compound	symmetry	system	method	remark	result
pseudomorphic Co overlayer on clean TaC(100)	-	-	rev-vdW-DF2	the same calculation in r2SCAN+rVV10 missed its lab check on wetting	ΔE per atom for adding monolayer 1 from unstrained bulk metal (< 0 for wetting) 1.02 eV; formation energy per atom of monolayer 2 relative to the unstrained bulk metal -0.10 eV; formation energy per atom of monolayer 3 relative to the unstrained bulk metal 0.27 eV; change in surface free energy from the first ML at 0 K, with the metal chemical potential set to the bulk metal 1.65 J/m²; binding energy per atom of the first monolayer relative to free atoms (positive = bound) 4.15 eV
pristine Cu(111)	-	reaction Hf(NMe2)4 → C8H23HfN4* + H* (by C-H scission; Hf(NMe2)4 = tetrakis(dimethylamido)hafnium) at a full inhibitor layer of 1,3-dimethylimidazol-2-ylidene (bound by IMe → C5H7N2* + ½ H2; 3.4 per nm²), at a gas pressure of 10 Pa, in a 1.48 nm² simulation cell	transition-state theory on optB88-vdW//r2SCAN+rVV10	not checked against measurements; a product has no bond to the surface, and might desorb; assumes that the H is carried off; its electronic state is in doubt; the inhibitors move aside, over an unknown barrier; with estimated vibrations	log10 of the net rate per site in s⁻¹ at 150 °C, for this reaction in the absence of competing ones -18.9; log10 of the net rate per site in s⁻¹ at 250 °C, for this reaction in the absence of competing ones -16.3; log10 of the net rate per site in s⁻¹ at 350 °C, for this reaction in the absence of competing ones -14.6
low-density a-InGaZnO4 (ρ = 5.24 g/cm³)	-	In atom (bonded to 5 O at 2.04 to 2.20 Å), melt-quench model no. 7, without defects	HSE06 on r2SCAN geometries	such values missed their lab check, which had only other elements; a learned potential made the glass; the sign means little, as η is near 1	nuclear quadrupole interaction constant C_Q(¹¹⁵In) -210 MHz
α-AlF3	R-3c, no. 167	W atom occupying an Al lattice site	r2SCAN with HSE06 band edges	spin-orbit coupling matters here, and is left out; less sure for a partly filled d or f shell; an unsure finite-size correction; the host's gap may be too narrow	E(+/2+) - E_VBM 3.30 eV; E_CBM - E(+/2+) 7.21 eV
a shorted capacitor of tetragonal (P4mm) BaTiO3 (001) between Ir-ended IrAl(001) electrodes	-	16 cation planes thick, ending in TiO2 below and BaO above, CsCl-type IrAl strained to fit the film, abrupt single-domain model	r2SCAN+rVV10	not checked against measurements; the electrode is strained by up to 6.2%	ΔE (P_up state minus P_down state) -0.53 J/m²
O vacancy in the interface region of SiO2 on Si(001), model 2	-	d = 0.2 Å from interface 1 into a-SiO2, local coordination 2 × Si	HSE06	one site in one model; this method missed its lab check	one third of the trace of the 29Si hyperfine tensor A, atom with the most spin, charge state +1 -265.5 MHz
dissociative electron capture by gaseous AlH2(OSiH3) to give AlH(OSiH3)⁻ and atomic hydrogen	-	-	r2SCAN-D4//ωB97X-D3(BJ)	not checked against measurements	thermochemical reaction threshold ΔE(0 K) 2.22 eV
a free-standing (001) film of 6 cation layers cut from polar orthorhombic (Pca21) Hf0.5Zr0.5O2	-	polar axis c, Hf and Zr in alternate planes, 1×2 cell, with 2 × (OH⁻ added on the positive face and H⁺ added on the negative face), doped with 2 N for O and 1 O vacancy per 53 Å² cell, dopants in the middle layers	one-shot HSE06 on r2SCAN+rVV10 orbitals and geometries	not checked against measurements; includes the doped film's leaving its phase; sensitive to the arrangement of H; the k-mesh can miss a band edge	ionization energy I at the face with positive polarization charge 6.34 eV; E_vac − E_VBM at the negative polar surface 7.21 eV; χ (P⁺ surface) 2.21 eV; EA of the negatively polarized surface 3.08 eV; theoretical bandgap energy (counting any surface states) 4.13 eV
SiH2Cl2 adsorbed on Si-terminated tetragonal WSi2(112)	-	-	detailed balance with unit sticking on optB88-vdW//rev-vdW-DF2	the same calculation in rev-vdW-DF2 missed its lab check on binding energies	base-10 logarithm of the desorption rate constant in s⁻¹ at 200 °C 11.4; base-10 logarithm of the desorption rate constant in s⁻¹ at 300 °C 12.0; base-10 logarithm of the desorption rate constant in s⁻¹ at 400 °C 12.4
amorphous 2:1:1 indium-gallium-zinc oxide	-	Zn atom (bonded to 4 O at 1.91 to 2.01 Å), melt-quench model no. 1, without defects	r2SCAN with semicore states	such values missed their lab check; a learned potential made the glass; the sign means little, as η is near 1	zinc-67 quadrupolar coupling C_Q 9.2 MHz
NbAs	I4_1md, no. 109	suspended (001)-oriented film, 1.18 nm in thickness,, 8 atomic layers thick, inequivalent surfaces, Nb-terminated top covered by an ordered nitrogen overlayer at 8.3 atoms nm⁻²	RPBE on rescaled r2SCAN geometries	not checked against measurements	nitrogen adsorption energy ΔE_ads per adatom (referenced to ½ N2, negative if favorable, without zero-point correction) -0.43 eV
(Si, Ce) co-doped monoclinic HfO2 (P21/c) with 6.25% Si and 6.25% Ce on the cation sites	-	fully relaxed Hf28Si2Ce2O64 supercell, one special quasi-random structure	PBEsol	not checked against measurements	average high-frequency dielectric constant ε_∞ 4.99
adsorbate layer of NH on NiSi2(111) with Si termination	-	supercell area of 1.15 nm²	r2SCAN+rVV10//rev-vdW-DF2	not checked against measurements	E_form per adsorbate (mean, 0.9 nm⁻², reference states NH3(g), H2(g)) 0.58 eV
H3PO4-facilitated splitting of the Si(OH)3-OB(OH)2 cluster (borosilicate glass model) at its Si-O linkage by a water molecule in aqueous medium	-	plus 3 explicit H2O, etchant conc. 1 M, proceeding associatively	ωB97M-V/SMD//B3LYP-D4	this method missed its lab check	ΔE_el(separated reactants → reactant complex) -45.9 kJ mol⁻¹; electronic energy of the first transition state (Si-O bond formation) relative to the separated reactants -11.8 kJ mol⁻¹; electronic energy of formation of the first intermediate (adduct) from the isolated reactants -25.1 kJ mol⁻¹; relative electronic energy of TS2 (2 H transfers, separated reactants as zero) 1.0 kJ mol⁻¹; INT2 (adduct) electronic energy relative to infinitely separated reactants -13.8 kJ mol⁻¹; TS3 electronic energy referenced to the free reactants (Si-O bond-breaking and H-transfer step) -5.0 kJ mol⁻¹
an O vacancy near the interface of amorphous Al2O3 on β-Ga2O3(-201)	-	1.1 Å into the amorphous Al2O3 from interface 1, total charge 0, reaction: the O vacancy + H2 → 2 H on its cations	r2SCAN+rVV10	one path at one site in one model; not checked against measurements	ΔE_IS vs. neutral site + H2(g) 1.33 eV; E_TS − E(site⁰) − E(H2, gas) 1.72 eV; formation energy of the final state from the neutral site and gas-phase H2 -0.87 eV
Ta3B4	Immm, no. 71	-	rev-vdW-DF2	not checked against measurements	formation energy -0.77 eV per atom
baddeleyite-type HfO2	-	complex formed by a C atom occupying an O lattice site and H in an interstitial position, 3-fold Hf-coordinated O site, mean distance 2.08 Å, total magnetic moment 0 μB for q = +1 and 1 μB for q = 0	HSE06	it has rearranged away from the named sites; a lower electronic state was found; one charge is never the lowest (negative U); such energies were too low in their lab check	vertical photoionization energy for electron emission from charge state 0 4.91 eV
Ta	Im-3m, no. 229	slip along [001] on the (100) plane	RPBE on r2SCAN geometries	not checked against measurements	unstable stacking energy, atoms relaxed only perpendicular to the fault plane 2323 mJ/m²
stack of MoS2, WS2 and WS2 (bottom to top) in AbA BcB CbC stacking	-	stacking notation starts at the bottom, capitals mark anions, common in-plane lattice imposed on the layers	optB86b-vdW	not checked against measurements	van der Waals gap between the facing atomic planes of layers 1 and 2 from the bottom 3.056 Å; van der Waals gap between the facing atomic planes of layers 2 and 3 from the bottom 3.076 Å
single Hf atom on free-standing graphene with a one-ring six-atom hole	-	-	r2SCAN+rVV10	not checked against measurements; the atom falls into the opening, which then holds it; leaving the opening costs more	cross-layer diffusion barrier starting at the landing site 0.00 eV
Ni(iPr-amd) adsorbed on Ni-terminated δ-Ni2Si(100) (axes b < a < c)	-	iPr-amd: N,N'-diisopropylacetamidinate	rev-vdW-DF2	this method missed its lab check	ΔE_f [Ni(s), CH4(g), NH3(g), H2(g) reference] 4.98 eV
vapor-phase elimination of atomic Cl from CrCl3 to give CrCl2	-	-	B2GP-PLYP-D3(BJ)//ωB97X-D3(BJ)	not checked against measurements	bond dissociation energy at 0 K 2.87 eV
dissociative electron attachment to gas-phase C4H2 forming CH⁻ and CHCC	-	parent molecule: butadiyne	ωB97M-V//ωB97X-D3(BJ)	not checked against measurements	thermochemical reaction threshold ΔE(0 K) 7.44 eV
H abstraction from adsorbed cyclo[C(CH2CH3)CH2CH2CH2CH] giving adsorbed cyclo[C(CH2CH3)CH2CH2CHCH] and adsorbed H on Ru/Si-terminated CsCl-type RuSi(110)	-	-	r2SCAN+rVV10//rev-vdW-DF2	the same calculation in rev-vdW-DF2 missed its lab check	forward barrier E_a,fwd, referenced to the adsorbed reactant 0.89 eV; E_TS relative to the gas-phase reactant -0.14 eV
wurtzite BeO	P63mc	Mo on Be's site	r2SCAN with HSE06 band edges	an unsure finite-size correction	zero-phonon energy for electron capture at a centre of charge +2 5.39 eV; relaxation energy for electron capture in charge state +2 1.07 eV; ⟨ħω⟩ (e⁻ capture, initial q = +2) 109 meV; lower limit on the Huang–Rhys factor for electron capture by a center of charge +2 9.8; classical barrier for nonradiative electron capture in the +2 charge state 4.38 eV; emission linewidth at 300 K for electron capture by the +2 charge state 0.81 eV
gas-phase reaction HfCp2Cl2 + cyclo[CH2SiH2CH2SiH2] → Hf(CH2SiH2CH2SiH2Cl)Cp2Cl	-	second reactant: a molecular model of a carbosilane ring of two Si; surface modeled: a low-k organosilicate	transition-state theory with Eckart tunneling on ωB97M-V//ωB97X-D3(BJ)	not checked against measurements; another of the model's groups binds in the highest saddle, which may lie too low	log₁₀[k_∞(100 °C)/(cm³ molec⁻¹ s⁻¹)] -38.6; log₁₀[k_∞(200 °C)/(cm³ molec⁻¹ s⁻¹)] -33.9; log₁₀[k_∞(300 °C)/(cm³ molec⁻¹ s⁻¹)] -30.7; log₁₀[k_∞(400 °C)/(cm³ molec⁻¹ s⁻¹)] -28.5
wurtzite AlN with silicon substituted on 6.25% of cation sites and a compensating cation-vacancy concentration of 2.08% of cation sites	-	(0001) film, +1% epitaxial strain, one Al44Si3N48 SQS supercell	LDA	not checked against measurements	lattice constant a 3.111 Å; unit-cell dimension along the c axis 4.907 Å
a-Si3N4 slab terminated by NH2 (4.3 nm⁻²) and NH (4.3 nm⁻²)	-	MoCl5 adsorbed on a full inhibitor layer of butylamine (bound by BuNH2 → C4H11N*; 1.7 per nm²), less one molecule per cell,, surface cell area 1.16 nm²	transition-state theory on r2SCAN+rVV10	not checked against measurements; a better pose may have been missed; one patch of a glass that a learned potential made; the slab has a lower form; with estimated vibrations	Arrhenius activation energy of molecular desorption at 400 °C 1.86 eV; log10(A_des / s⁻¹) for molecular desorption at 400 °C 19.1; log10 of the rate coefficient for molecular desorption in s⁻¹ at 250 °C 1.2; log10 of the rate coefficient for molecular desorption in s⁻¹ at 400 °C 5.2; log10 of the rate coefficient for molecular desorption in s⁻¹ at 550 °C 7.7
OH-terminated m-ZrO2(-111) (4.5 bridging OH nm⁻²)	-	I atom (bonded to 2 Zr of the surface) of reacted SiH2I2 (split into SiH2 (on O and Zr), I (on Zr) and I (with no bond to the surface)), adsorption density 0.75 nm⁻²	r2SCAN ΔSCF on r2SCAN+rVV10 geometries	its lab check passed, but had no case like this; other products may be lower	I 3d5/2 core-electron binding energy (CEBE) from the adsorbate-free substrate's vacuum level on a scale anchored to one measured line 623.47 eV
the gas-phase dissociative ionization e⁻ + TiF2(NMe2) → TiF2⁺ + NMe2 + 2 e⁻	-	-	r2SCAN-D4//ωB97X-D3(BJ)	not checked against measurements	thermochemical reaction threshold ΔE(0 K) 11.53 eV
near-interface oxygen vacancy in a-HfO2/a-In2O3	-	d = 6.5 Å from interface 1 into a-In2O3, local coordination 4 × In	TASK	one site in one model; one charge is only metastable; the glass itself may hold the carrier; a charge may be bound only by the small cell; a lower structure may be missing; the same calculation in HSE06 missed its lab check	+2/+1 trap level above the valence band edge of amorphous In2O3 2.17 eV
reaction Mo((CH3)3CN)2(N(CH3)2)2(g) + 16/3 O3(g) → Mo(s) + 12 CO(g) + 15 H2(g) + 4 NO(g)	-	-	ωB97M-V with measured sublimation enthalpies	this method missed its lab check	ΔH_rxn(298 K) -18.50 eV